Simulation summary

Q: What does rev-vdW-DF2 give for ring-opening reaction of cyclo[C(CC)CCC(CH₃)(O)CHCH]* to adsorbed CH₃C(O)CHCHC(CC)CC over Ru(101̄1) (remark: not checked against measurements)?
A: The reaction energy relative to isolated adsorbed species, without coadsorbate interactions is -0.29 eV.

Task: estimate the r2SCAN+rVV10 result for the etch step *MoBr2 + *Br → MoBr3(g) (the Mo is an adatom, and takes Br from the terrace) on Mo(110) + 0.9 Br nm⁻² (terrace) (1.12 nm² cell) (remark: not checked against measurements; other bonds change too; the open-shell product is less sure).
Answer: reaction energy to the separated products 6.57 eV and E_des(product) 5.98 eV

Task: estimate the RPBE//r2SCAN+rVV10 result for the reaction O-SiI3* + H → O-SiI2* + HI (ligand's removal by a hydrogen atom; following O-H* + SiI4 → O-SiI3* + HI; the grafted Si is bonded to one O of the surface) on α-cristobalite SiO2(101) with 4.9 single silanols per nm² (1.63 nm² cell) (remark: not checked against measurements).
Answer: reaction energy from separated reactants to separated products -0.61 eV, energy of the adsorbed products relative to the separated reactants, prior to desorption -0.58 eV and ΔE_des (gaseous product) -0.03 eV

Q: What does optB88-vdW//rev-vdW-DF2 give for CN_ad → Cad + N_ad on the (211) surface of Rh (remark: not checked against measurements)?
A: The reaction energy relative to isolated adsorbed species, without coadsorbate interactions is 0.04 eV.